First-principles data

HSE06+D3(BJ) run on Sn3Se4Te2 in P3m1, at 3 GPa finished: calculated bandgap energy = 0.0 eV
HSE12 run on Sc3InN4 in Pmmm, #47, (010) biaxial strain, ε = -2.4% finished: calculated bandgap energy = 2.2 eV
DSH run on Mg2CdO3 in P-3m1 finished: calculated bandgap energy = 4.9 eV
HSE06 run on Nb2IrAl3 in P63/mmc finished: calculated bandgap energy = 0.0 eV
HSE06 run on Y2SSe2 in Immm, +3% biaxial strain in the (100) plane, other dimensions held finished: calculated bandgap energy = 2.0 eV
HSE06 run on SrHfPd2 in P4/mmm, #123 finished: calculated bandgap energy = 0.0 eV
HSE06 run on Zr3CN2 in P-62m finished: calculated bandgap energy = 0.0 eV
HSE06 run on Pt8NiPd in P4/m, #83, (001)-plane biaxial strain: +1.6%, cell clamped out of plane finished: calculated bandgap energy = 0.0 eV
rSCAN run on InGa3Al4N8 in P3m1, #156 finished: calculated bandgap energy = 1.8 eV
HSE06 run on SbTaO4 in I41/a, #88 finished: calculated bandgap energy = 3.5 eV [expt.: SbTaO4 (phase not stated): band gap = 3.7 eV (powder)]
vdW-DF-cx run on AlBAs2 in R3m, #160 finished: calculated bandgap energy = 0.5 eV
AK13 run on AgInCl4 in I-4, #82, P = 3 GPa finished: calculated bandgap energy = 3.6 eV